Relaxed structures from a DFT study of a neutral Te atom on Ge's site in clean Ge(111)-2×2 with adatoms

They can include metastable forms and reference structures, such as a clean host or a free molecule. Learned potentials proposed many of the starting structures, and made any amorphous part.

A slab (Ge122H12Te), relaxed in r2SCAN+rVV10 with the first 36 atoms held:
135
Lattice="13.8573 0 0 6.9286 12.0007 0 0 0 30" pbc="T T F"
H 4.619 0 6
H 11.548 0 6
H 1.155 2 6
H 8.083 2 6
H 4.619 4 6
H 11.548 4 6
H 8.083 6 6
H 15.012 6 6
H 4.619 8.001 6
H 11.548 8.001 6
H 8.083 10.001 6
H 15.012 10.001 6
Ge 4.619 0 7.54
Ge 11.548 0 7.54
Ge 1.155 2 7.54
Ge 8.083 2 7.54
Ge 4.619 4 7.54
Ge 11.548 4 7.54
Ge 8.083 6 7.54
Ge 15.012 6 7.54
Ge 4.619 8.001 7.54
Ge 11.548 8.001 7.54
Ge 8.083 10.001 7.54
Ge 15.012 10.001 7.54
Ge 0 0 8.357
Ge 6.929 0 8.357
Ge 3.464 2 8.357
Ge 10.393 2 8.357
Ge 6.929 4 8.357
Ge 13.857 4 8.357
Ge 3.464 6 8.357
Ge 10.393 6 8.357
Ge 6.929 8.001 8.357
Ge 13.857 8.001 8.357
Ge 10.393 10.001 8.357
Ge 17.322 10.001 8.357
Ge 0.005 0.007 10.792
Ge 3.448 2.001 10.789
Ge 10.393 2.001 10.805
Ge 6.932 4.009 10.792
Ge 13.862 3.994 10.792
Ge 3.464 6.001 10.807
Ge 10.384 6.002 10.792
Ge 6.936 7.987 10.789
Ge 13.865 8.015 10.789
Ge 10.393 10.001 10.807
Ge 17.313 10 10.792
Ge 13.86 11.994 10.792
Ge 12.708 6.009 11.55
Ge 2.308 0 11.633
Ge 5.764 2 11.55
Ge 12.706 2 11.628
Ge 2.308 4 11.633
Ge 9.237 4.003 11.627
Ge 5.775 5.999 11.633
Ge 9.238 7.999 11.634
Ge 16.167 8.002 11.633
Ge 5.779 9.992 11.55
Ge 12.704 10.001 11.633
Ge 16.165 11.998 11.627
Ge 5.761 2 13.969
Ge 12.709 6.011 13.969
Ge 5.78 9.989 13.97
Ge 2.305 0.007 14.094
Ge 12.709 2 14.083
Ge 2.305 3.993 14.095
Ge 9.235 4.006 14.082
Ge 5.782 6 14.095
Ge 9.234 7.993 14.095
Ge 16.163 8.008 14.094
Ge 12.711 10.001 14.095
Ge 16.163 11.995 14.083
Ge 8.029 1.999 14.83
Ge 11.576 4.047 14.83
Ge 18.504 11.952 14.831
Ge 4.637 0.029 14.865
Ge 15.009 1.999 14.949
Ge 4.637 3.97 14.866
Ge 8.086 5.996 14.949
Ge 14.978 5.999 14.865
Ge 4.637 8.03 14.865
Ge 11.565 7.969 14.865
Ge 8.049 10 14.865
Ge 15.014 10.002 14.949
Ge 4.671 0.076 17.326
Ge 8 2 17.265
Ge 4.671 3.924 17.326
Ge 11.589 4.073 17.264
Ge 14.92 5.994 17.326
Ge 11.588 7.917 17.326
Ge 18.516 8.084 17.326
Ge 7.991 10.008 17.326
Ge 18.518 11.929 17.266
Ge 1.156 2 17.428
Ge 8.083 6.001 17.427
Ge 15.011 9.999 17.428
Ge 10.393 2 17.636
Ge 3.465 5.999 17.748
Ge 10.394 9.999 17.748
Ge 6.949 0.004 18.277
Ge 13.843 0.014 18.278
Ge 3.46 1.999 18.281
Ge 6.949 3.994 18.277
Ge 13.843 3.984 18.276
Ge 10.388 5.979 18.277
Ge 6.931 7.996 18.28
Ge 13.86 8.003 18.281
Ge 17.316 10.02 18.278
Ge 10.39 2.005 19.966
Ge 17.317 6.009 20.145
Ge 10.388 10.011 20.145
Ge 6.841 0.152 20.792
Ge 3.628 2.005 20.785
Ge 6.838 3.85 20.792
Ge 13.769 4.152 20.792
Ge 10.568 6.004 20.792
Ge 13.771 7.861 20.785
Ge 6.846 8.143 20.784
Ge 17.497 10.005 20.794
Ge 20.694 11.852 20.794
Ge 9.333 0.166 21.202
Ge 12.511 2.001 21.202
Ge 9.33 3.841 21.203
Ge 16.217 4.094 21.313
Ge 5.668 5.999 21.312
Ge 16.218 7.916 21.316
Ge 9.292 8.092 21.312
Ge 12.596 10.004 21.313
Ge 9.285 11.915 21.316
Ge 5.766 1.999 22.052
Ge 12.707 6.007 22.051
Ge 5.779 9.992 22.052
Ge 17.321 6.002 22.742
Ge 10.392 10.001 22.742
Te 10.391 2.006 23.119

A slab (Ge122H12Te), relaxed in r2SCAN+rVV10 with the first 36 atoms held:
135
Lattice="13.8573 0 0 6.9286 12.0007 0 0 0 30" pbc="T T F"
H 4.619 0 6
H 11.548 0 6
H 1.155 2 6
H 8.083 2 6
H 4.619 4 6
H 11.548 4 6
H 8.083 6 6
H 15.012 6 6
H 4.619 8.001 6
H 11.548 8.001 6
H 8.083 10.001 6
H 15.012 10.001 6
Ge 4.619 0 7.54
Ge 11.548 0 7.54
Ge 1.155 2 7.54
Ge 8.083 2 7.54
Ge 4.619 4 7.54
Ge 11.548 4 7.54
Ge 8.083 6 7.54
Ge 15.012 6 7.54
Ge 4.619 8.001 7.54
Ge 11.548 8.001 7.54
Ge 8.083 10.001 7.54
Ge 15.012 10.001 7.54
Ge 0 0 8.357
Ge 6.929 0 8.357
Ge 3.464 2 8.357
Ge 10.393 2 8.357
Ge 6.929 4 8.357
Ge 13.857 4 8.357
Ge 3.464 6 8.357
Ge 10.393 6 8.357
Ge 6.929 8.001 8.357
Ge 13.857 8.001 8.357
Ge 10.393 10.001 8.357
Ge 17.322 10.001 8.357
Ge 0.005 0.01 10.793
Ge 3.457 2.001 10.792
Ge 10.394 1.999 10.805
Ge 6.935 4.008 10.791
Ge 13.859 3.992 10.79
Ge 10.383 5.999 10.791
Ge 17.32 6.001 10.804
Ge 6.929 7.999 10.793
Ge 13.86 8.008 10.792
Ge 10.393 10.002 10.804
Ge 17.311 10.001 10.793
Ge 13.864 11.995 10.79
Ge 2.31 0.002 11.629
Ge 5.776 2 11.562
Ge 12.704 1.999 11.631
Ge 9.239 3.999 11.63
Ge 16.163 3.998 11.623
Ge 5.777 6 11.621
Ge 12.701 5.999 11.562
Ge 9.237 7.998 11.621
Ge 16.164 8.001 11.629
Ge 12.706 10.003 11.623
Ge 19.628 10.007 11.57
Ge 16.167 11.999 11.631
Ge 5.784 2 13.987
Ge 12.697 5.992 13.987
Ge 19.621 10.017 14
Ge 2.31 0.01 14.087
Ge 12.71 1.999 14.089
Ge 9.239 4 14.088
Ge 16.156 3.991 14.079
Ge 5.782 6.002 14.076
Ge 9.233 7.994 14.076
Ge 16.158 8.005 14.087
Ge 12.715 10.005 14.079
Ge 16.164 11.994 14.089
Ge 4.63 3.972 14.837
Ge 4.635 8.027 14.846
Ge 11.566 7.977 14.837
Ge 8.052 10 14.846
Ge 4.642 0.03 14.859
Ge 1.155 1.999 14.945
Ge 8.055 1.995 14.87
Ge 11.566 4.022 14.87
Ge 8.086 5.997 14.926
Ge 14.975 5.995 14.859
Ge 15.013 10 14.945
Ge 18.484 11.987 14.888
Ge 4.681 0.078 17.318
Ge 8.014 1.982 17.318
Ge 4.642 3.926 17.288
Ge 11.598 4.051 17.318
Ge 14.914 5.985 17.318
Ge 11.6 7.943 17.288
Ge 18.517 8.079 17.296
Ge 7.995 10.005 17.296
Ge 18.495 11.968 17.343
Ge 1.155 1.994 17.42
Ge 8.078 6.009 17.398
Ge 15.018 9.997 17.42
Ge 17.315 6.004 17.725
Ge 10.393 10.008 17.725
Ge 10.372 2.037 17.895
Ge 6.921 4 18.199
Ge 10.397 6.007 18.2
Ge 6.931 7.997 18.247
Ge 3.46 1.996 18.266
Ge 13.863 3.978 18.296
Ge 13.863 8.002 18.266
Ge 17.323 9.998 18.262
Ge 6.931 11.998 18.262
Ge 13.874 11.985 18.296
Ge 17.278 6.008 20.121
Ge 10.408 10.042 20.121
Ge 10.498 1.819 20.268
Ge 6.648 3.86 20.665
Ge 10.655 6.173 20.665
Ge 6.844 8.148 20.744
Ge 17.498 9.994 20.746
Ge 6.846 11.845 20.746
Ge 6.927 0.118 20.801
Ge 3.634 2.011 20.773
Ge 13.756 4.061 20.801
Ge 13.763 7.859 20.773
Ge 16.209 4.09 21.295
Ge 5.62 6.031 21.296
Ge 16.21 7.92 21.291
Ge 9.288 8.149 21.296
Ge 12.604 10.009 21.295
Ge 9.286 11.923 21.291
Ge 9.35 0.025 21.522
Ge 12.625 1.916 21.522
Te 9.26 3.963 21.53
Ge 5.792 1.972 22.026
Ge 12.718 5.97 22.026
Ge 5.781 9.988 22.008
Ge 17.295 6.004 22.729
Ge 10.403 10.025 22.729
Ge 10.571 1.691 23.182

A slab (Ge122H12Te), relaxed in r2SCAN+rVV10 with the first 36 atoms held:
135
Lattice="13.8573 0 0 6.9286 12.0007 0 0 0 30" pbc="T T F"
H 4.619 0 6
H 11.548 0 6
H 1.155 2 6
H 8.083 2 6
H 4.619 4 6
H 11.548 4 6
H 8.083 6 6
H 15.012 6 6
H 4.619 8.001 6
H 11.548 8.001 6
H 8.083 10.001 6
H 15.012 10.001 6
Ge 4.619 0 7.54
Ge 11.548 0 7.54
Ge 1.155 2 7.54
Ge 8.083 2 7.54
Ge 4.619 4 7.54
Ge 11.548 4 7.54
Ge 8.083 6 7.54
Ge 15.012 6 7.54
Ge 4.619 8.001 7.54
Ge 11.548 8.001 7.54
Ge 8.083 10.001 7.54
Ge 15.012 10.001 7.54
Ge 0 0 8.357
Ge 6.929 0 8.357
Ge 3.464 2 8.357
Ge 10.393 2 8.357
Ge 6.929 4 8.357
Ge 13.857 4 8.357
Ge 3.464 6 8.357
Ge 10.393 6 8.357
Ge 6.929 8.001 8.357
Ge 13.857 8.001 8.357
Ge 10.393 10.001 8.357
Ge 17.322 10.001 8.357
Ge 13.86 0.009 10.792
Ge 3.452 2.001 10.79
Ge 10.393 2 10.804
Ge 6.935 4.009 10.792
Ge 13.86 3.992 10.792
Ge 3.464 6 10.805
Ge 10.384 6.001 10.792
Ge 6.934 7.993 10.791
Ge 13.862 8.009 10.79
Ge 10.393 10.001 10.805
Ge 17.312 10.001 10.792
Ge 13.863 11.993 10.792
Ge 2.308 0.001 11.628
Ge 5.771 2 11.554
Ge 12.703 2 11.631
Ge 2.307 3.999 11.628
Ge 9.239 4.001 11.629
Ge 5.777 6 11.627
Ge 12.704 6.003 11.561
Ge 9.238 7.998 11.629
Ge 16.166 8.001 11.628
Ge 5.775 9.998 11.56
Ge 12.705 10 11.627
Ge 16.167 11.999 11.63
Ge 5.779 1.999 13.976
Ge 12.701 5.994 13.985
Ge 19.629 10.003 13.984
Ge 2.303 0.006 14.086
Ge 12.701 1.999 14.088
Ge 9.241 4.003 14.086
Ge 16.16 3.992 14.087
Ge 5.784 6.004 14.085
Ge 9.234 7.995 14.089
Ge 16.163 8.003 14.087
Ge 12.713 9.994 14.085
Ge 16.169 11.995 14.086
Ge 4.639 0.025 14.843
Ge 8.048 1.998 14.849
Ge 4.639 3.971 14.843
Ge 15.005 1.998 14.937
Ge 11.569 4.032 14.87
Ge 8.088 5.996 14.937
Ge 14.978 5.998 14.862
Ge 4.636 8.03 14.859
Ge 11.565 7.967 14.859
Ge 8.048 10 14.86
Ge 15.016 9.999 14.937
Ge 18.497 11.966 14.869
Ge 4.669 0.053 17.299
Ge 8.053 1.997 17.289
Ge 4.668 3.942 17.299
Ge 11.58 4.047 17.313
Ge 14.915 5.985 17.322
Ge 11.588 7.905 17.319
Ge 18.515 8.088 17.318
Ge 7.985 10.011 17.32
Ge 18.508 11.947 17.314
Ge 14.978 1.998 17.412
Ge 8.101 6.01 17.411
Ge 15.03 9.985 17.411
Ge 17.318 6.008 17.731
Ge 10.389 9.984 17.723
Ge 10.409 1.996 17.849
Ge 3.452 1.996 18.179
Ge 6.952 3.993 18.214
Ge 13.881 11.999 18.215
Ge 13.846 0.005 18.297
Ge 13.846 3.989 18.298
Ge 10.394 5.979 18.291
Ge 6.932 7.991 18.263
Ge 13.861 8.003 18.266
Ge 17.323 10.013 18.291
Ge 17.285 6.026 20.131
Ge 10.359 9.979 20.124
Ge 10.39 1.999 20.208
Ge 3.362 2.001 20.67
Ge 7.056 4.082 20.71
Ge 13.989 11.913 20.711
Ge 13.692 4.071 20.802
Ge 10.53 5.941 20.795
Ge 13.768 7.829 20.771
Ge 6.843 8.165 20.768
Ge 17.458 10.056 20.795
Ge 20.62 11.922 20.802
Ge 16.149 4.157 21.329
Ge 5.628 6.041 21.31
Ge 16.214 7.939 21.288
Ge 9.289 8.058 21.277
Ge 12.557 9.953 21.306
Ge 9.219 11.839 21.325
Ge 12.48 1.995 21.533
Ge 9.414 0.176 21.552
Ge 9.41 3.818 21.55
Te 5.775 1.996 21.787
Ge 12.688 5.985 22.023
Ge 19.618 10.005 22.021
Ge 17.309 6.024 22.759
Ge 10.379 9.969 22.753
Ge 10.428 1.997 23.293

A slab (Ge122H12Te), relaxed in r2SCAN+rVV10 with the first 36 atoms held:
135
Lattice="13.8573 0 0 6.9286 12.0007 0 0 0 30" pbc="T T F"
H 4.619 0 6
H 11.548 0 6
H 1.155 2 6
H 8.083 2 6
H 4.619 4 6
H 11.548 4 6
H 8.083 6 6
H 15.012 6 6
H 4.619 8.001 6
H 11.548 8.001 6
H 8.083 10.001 6
H 15.012 10.001 6
Ge 4.619 0 7.54
Ge 11.548 0 7.54
Ge 1.155 2 7.54
Ge 8.083 2 7.54
Ge 4.619 4 7.54
Ge 11.548 4 7.54
Ge 8.083 6 7.54
Ge 15.012 6 7.54
Ge 4.619 8.001 7.54
Ge 11.548 8.001 7.54
Ge 8.083 10.001 7.54
Ge 15.012 10.001 7.54
Ge 0 0 8.357
Ge 6.929 0 8.357
Ge 3.464 2 8.357
Ge 10.393 2 8.357
Ge 6.929 4 8.357
Ge 13.857 4 8.357
Ge 3.464 6 8.357
Ge 10.393 6 8.357
Ge 6.929 8.001 8.357
Ge 13.857 8.001 8.357
Ge 10.393 10.001 8.357
Ge 17.322 10.001 8.357
Ge 0.005 0.008 10.792
Ge 3.45 2.001 10.79
Ge 10.393 2.001 10.805
Ge 6.932 4.01 10.792
Ge 13.862 3.994 10.792
Ge 3.464 6.001 10.806
Ge 10.383 6.002 10.792
Ge 6.935 7.99 10.79
Ge 13.863 8.013 10.79
Ge 10.392 10.001 10.806
Ge 17.312 10 10.792
Ge 13.86 11.993 10.792
Ge 2.309 0 11.631
Ge 5.768 2 11.553
Ge 12.705 2 11.628
Ge 2.309 4 11.632
Ge 9.237 4.002 11.627
Ge 5.775 6 11.632
Ge 12.705 6.005 11.554
Ge 9.238 8 11.632
Ge 16.167 8.001 11.631
Ge 5.777 9.996 11.553
Ge 12.703 10.001 11.632
Ge 16.165 11.999 11.628
Ge 5.763 1.999 13.974
Ge 12.708 6.009 13.975
Ge 5.779 9.991 13.974
Ge 2.307 0.006 14.091
Ge 12.712 2 14.085
Ge 2.308 3.994 14.092
Ge 9.233 4.009 14.084
Ge 5.78 6.002 14.092
Ge 9.233 7.995 14.092
Ge 16.162 8.005 14.091
Ge 12.709 9.999 14.092
Ge 16.162 11.992 14.084
Ge 8.034 1.999 14.838
Ge 11.573 4.041 14.839
Ge 18.502 11.957 14.838
Ge 4.638 0.027 14.866
Ge 1.157 1.999 14.945
Ge 4.639 3.971 14.866
Ge 8.083 6 14.945
Ge 14.979 5.998 14.866
Ge 11.563 7.969 14.866
Ge 18.492 8.03 14.866
Ge 8.05 10.002 14.866
Ge 15.012 9.998 14.944
Ge 4.672 0.077 17.325
Ge 7.968 2 17.282
Ge 4.672 3.924 17.325
Ge 11.605 4.099 17.284
Ge 14.919 5.993 17.325
Ge 11.588 7.916 17.325
Ge 18.517 8.085 17.325
Ge 7.99 10.009 17.325
Ge 18.534 11.902 17.282
Ge 1.162 2 17.419
Ge 8.08 6.006 17.419
Ge 15.009 9.994 17.418
Ge 10.392 1.998 17.558
Ge 3.465 6 17.744
Ge 10.394 9.999 17.744
Ge 13.863 0.019 18.29
Ge 3.462 1.999 18.282
Ge 6.943 4.013 18.29
Ge 13.864 3.98 18.289
Ge 10.375 5.995 18.289
Ge 6.931 7.997 18.28
Ge 13.86 8.002 18.281
Ge 17.303 10.005 18.289
Ge 13.872 11.985 18.289
Te 10.39 2.004 20.139
Ge 17.318 6.007 20.139
Ge 10.389 10.01 20.139
Ge 6.865 0.141 20.791
Ge 3.635 2.005 20.784
Ge 6.861 3.864 20.792
Ge 13.769 4.127 20.791
Ge 10.546 5.991 20.791
Ge 13.769 7.856 20.783
Ge 6.844 8.148 20.782
Ge 17.475 10.019 20.792
Ge 20.695 11.877 20.793
Ge 16.219 4.093 21.303
Ge 5.668 6.001 21.302
Ge 16.218 7.915 21.304
Ge 9.292 8.093 21.301
Ge 12.597 10.003 21.303
Ge 9.288 11.915 21.306
Ge 9.274 0.062 21.625
Ge 12.633 2 21.626
Ge 9.271 3.944 21.628
Ge 5.78 2 22.028
Ge 12.701 5.995 22.027
Ge 19.63 10.004 22.027
Ge 17.321 6.003 22.737
Ge 10.393 10.001 22.737
Ge 10.393 2.005 23.267

A slab (Ge122H12Te), relaxed in r2SCAN+rVV10 with the first 36 atoms held:
135
Lattice="13.8573 0 0 6.9286 12.0007 0 0 0 30" pbc="T T F"
H 4.619 0 6
H 11.548 0 6
H 1.155 2 6
H 8.083 2 6
H 4.619 4 6
H 11.548 4 6
H 8.083 6 6
H 15.012 6 6
H 4.619 8.001 6
H 11.548 8.001 6
H 8.083 10.001 6
H 15.012 10.001 6
Ge 4.619 0 7.54
Ge 11.548 0 7.54
Ge 1.155 2 7.54
Ge 8.083 2 7.54
Ge 4.619 4 7.54
Ge 11.548 4 7.54
Ge 8.083 6 7.54
Ge 15.012 6 7.54
Ge 4.619 8.001 7.54
Ge 11.548 8.001 7.54
Ge 8.083 10.001 7.54
Ge 15.012 10.001 7.54
Ge 0 0 8.357
Ge 6.929 0 8.357
Ge 3.464 2 8.357
Ge 10.393 2 8.357
Ge 6.929 4 8.357
Ge 13.857 4 8.357
Ge 3.464 6 8.357
Ge 10.393 6 8.357
Ge 6.929 8.001 8.357
Ge 13.857 8.001 8.357
Ge 10.393 10.001 8.357
Ge 17.322 10.001 8.357
Ge 0.005 0.011 10.791
Ge 3.454 2.001 10.792
Ge 10.394 2 10.806
Ge 6.932 4.009 10.792
Ge 13.86 3.993 10.792
Ge 10.383 6.001 10.79
Ge 17.32 6.001 10.805
Ge 6.932 7.994 10.792
Ge 13.862 8.008 10.793
Ge 10.394 10.003 10.805
Ge 17.313 9.999 10.792
Ge 13.863 11.991 10.79
Ge 2.309 0.002 11.629
Ge 5.776 1.997 11.556
Ge 12.705 2 11.633
Ge 9.237 4.001 11.626
Ge 16.164 3.999 11.628
Ge 5.774 6.001 11.629
Ge 12.698 6 11.56
Ge 9.238 8 11.625
Ge 16.166 8.001 11.632
Ge 5.776 10.004 11.559
Ge 12.705 10 11.631
Ge 16.167 11.997 11.627
Ge 5.772 1.999 13.979
Ge 12.706 6 13.983
Ge 5.775 9.998 13.982
Ge 2.303 0.009 14.087
Ge 12.714 1.997 14.093
Ge 9.24 4.007 14.085
Ge 16.156 3.997 14.083
Ge 5.773 6.005 14.087
Ge 9.24 8 14.082
Ge 16.163 8.003 14.088
Ge 12.713 10.001 14.09
Ge 16.167 11.984 14.085
Ge 8.054 1.995 14.839
Ge 4.634 3.966 14.845
Ge 4.634 0.029 14.856
Ge 11.568 4.027 14.862
Ge 8.083 6.004 14.924
Ge 14.972 6 14.864
Ge 11.568 7.97 14.86
Ge 18.494 8.039 14.863
Ge 8.051 10 14.859
Ge 15.014 9.995 14.95
Ge 18.496 11.967 14.863
Ge 1.159 2.001 14.951
Ge 4.649 0.083 17.312
Ge 8.025 1.955 17.298
Ge 4.582 3.946 17.288
Ge 11.615 4.073 17.32
Ge 14.947 6 17.305
Ge 11.612 7.93 17.317
Ge 18.501 8.06 17.304
Ge 7.997 9.996 17.316
Ge 18.52 11.903 17.323
Ge 15.011 2.007 17.428
Ge 8.108 6.057 17.402
Ge 15.021 9.986 17.426
Ge 10.419 1.992 17.743
Ge 10.396 9.997 17.739
Ge 17.313 6.019 17.835
Ge 6.92 4.015 18.05
Ge 0.009 0.005 18.27
Ge 3.452 1.998 18.299
Ge 13.878 4.004 18.295
Ge 10.403 5.998 18.262
Ge 6.908 8.007 18.285
Ge 13.874 7.992 18.292
Ge 17.317 9.985 18.301
Ge 13.848 11.975 18.256
Ge 10.457 1.974 20.144
Ge 10.4 10.009 20.136
Ge 17.275 6.001 20.191
Ge 6.857 0.1 20.753
Ge 3.55 2.074 20.802
Te 6.886 3.984 20.777
Ge 13.855 4.154 20.795
Ge 10.617 6.093 20.756
Ge 13.845 7.843 20.796
Ge 6.843 8.152 20.783
Ge 17.454 9.918 20.811
Ge 6.858 11.84 20.774
Ge 9.307 0.054 21.268
Ge 12.66 2.005 21.288
Ge 9.286 8.124 21.327
Ge 12.61 9.962 21.293
Ge 9.304 11.92 21.301
Ge 9.55 3.905 21.417
Ge 16.257 4.195 21.522
Ge 16.254 7.818 21.526
Ge 5.418 6.235 21.588
Ge 12.738 5.993 22.034
Ge 19.621 10.008 22.031
Ge 5.704 1.882 22.052
Ge 10.414 10.023 22.741
Ge 10.471 1.874 22.772
Ge 17.177 6.014 23.304

A slab (Ge122H12Te), relaxed in r2SCAN+rVV10 with the first 36 atoms held:
135
Lattice="13.8573 0 0 6.9286 12.0007 0 0 0 30" pbc="T T F"
H 4.619 0 6
H 11.548 0 6
H 1.155 2 6
H 8.083 2 6
H 4.619 4 6
H 11.548 4 6
H 8.083 6 6
H 15.012 6 6
H 4.619 8.001 6
H 11.548 8.001 6
H 8.083 10.001 6
H 15.012 10.001 6
Ge 4.619 0 7.54
Ge 11.548 0 7.54
Ge 1.155 2 7.54
Ge 8.083 2 7.54
Ge 4.619 4 7.54
Ge 11.548 4 7.54
Ge 8.083 6 7.54
Ge 15.012 6 7.54
Ge 4.619 8.001 7.54
Ge 11.548 8.001 7.54
Ge 8.083 10.001 7.54
Ge 15.012 10.001 7.54
Ge 0 0 8.357
Ge 6.929 0 8.357
Ge 3.464 2 8.357
Ge 10.393 2 8.357
Ge 6.929 4 8.357
Ge 13.857 4 8.357
Ge 3.464 6 8.357
Ge 10.393 6 8.357
Ge 6.929 8.001 8.357
Ge 13.857 8.001 8.357
Ge 10.393 10.001 8.357
Ge 17.322 10.001 8.357
Ge 13.861 0.01 10.793
Ge 3.443 2.001 10.786
Ge 10.393 2 10.809
Ge 6.934 4.009 10.793
Ge 13.861 3.993 10.793
Ge 3.464 6.001 10.805
Ge 10.383 6 10.793
Ge 6.938 7.984 10.786
Ge 13.867 8.019 10.786
Ge 10.393 10.001 10.805
Ge 17.311 10.002 10.793
Ge 13.862 11.994 10.793
Ge 5.76 2 11.539
Ge 12.709 6.012 11.539
Ge 5.78 9.989 11.539
Ge 2.307 -0.001 11.631
Ge 9.238 0.001 11.641
Ge 12.702 2 11.641
Ge 9.239 3.999 11.641
Ge 16.164 4.001 11.632
Ge 5.775 5.998 11.632
Ge 9.24 7.998 11.632
Ge 16.169 8.002 11.631
Ge 12.703 10.003 11.632
Ge 5.739 2 13.955
Ge 12.72 6.03 13.955
Ge 5.791 9.97 13.955
Ge 2.302 0.002 14.09
Ge 12.714 2 14.107
Ge 9.233 4.01 14.106
Ge 16.159 3.998 14.091
Ge 5.78 5.995 14.091
Ge 9.24 7.992 14.091
Ge 16.169 8.008 14.09
Ge 12.708 10.006 14.091
Ge 16.161 11.99 14.107
Ge 8.004 1.999 14.834
Ge 11.588 4.068 14.834
Ge 18.516 11.931 14.834
Ge 4.63 0.029 14.864
Ge 1.161 1.999 14.948
Ge 4.63 3.969 14.864
Ge 8.081 6.004 14.949
Ge 14.981 6.005 14.864
Ge 4.64 8.024 14.863
Ge 11.569 7.975 14.864
Ge 8.052 9.994 14.863
Ge 15.01 9.994 14.948
Ge 4.649 0.082 17.322
Ge 7.733 2 17.281
Ge 4.65 3.919 17.322
Ge 11.723 4.304 17.281
Ge 14.926 6.016 17.322
Ge 11.603 7.933 17.322
Ge 4.675 8.068 17.322
Ge 7.997 9.986 17.322
Ge 18.651 11.698 17.282
Ge 1.156 2 17.422
Te 10.393 1.999 17.361
Ge 8.084 6 17.422
Ge 15.012 9.999 17.422
Ge 3.465 6 17.758
Ge 10.393 10 17.758
Ge 3.451 2 18.298
Ge 13.922 4.002 18.344
Ge 6.894 4.054 18.346
Ge 10.364 6.057 18.346
Ge 6.936 7.987 18.298
Ge 13.864 8.012 18.298
Ge 17.292 9.943 18.346
Ge 13.823 11.945 18.344
Ge 6.994 11.997 18.346
Ge 10.388 2.009 20.139
Ge 17.317 6.01 20.148
Ge 10.387 10.01 20.148
Ge 6.886 0.142 20.839
Ge 3.633 2.005 20.801
Ge 6.883 3.862 20.841
Ge 13.756 4.108 20.839
Ge 10.536 5.971 20.841
Ge 13.768 7.857 20.801
Ge 6.844 8.147 20.8
Ge 17.464 10.041 20.841
Ge 20.68 11.898 20.841
Ge 16.213 4.093 21.313
Ge 5.671 5.997 21.313
Ge 16.218 7.922 21.315
Ge 9.293 8.088 21.313
Ge 12.599 10.007 21.313
Ge 9.281 11.917 21.315
Ge 9.338 0.176 21.391
Ge 12.5 2.002 21.391
Ge 9.335 3.833 21.394
Ge 5.774 1.999 22.043
Ge 12.703 6 22.043
Ge 5.774 10 22.042
Ge 17.32 6.002 22.736
Ge 10.392 10.002 22.736
Ge 10.391 2.004 23.043
